Computed values

* gaseous TaCl4(NiPr2)⁺, doublet, cation of: tetrachloro(diisopropylamido)tantalum: ωB97X-D3(BJ) (remark: the ion is at best metastable) largest Cl-Ta-N angle 128 degrees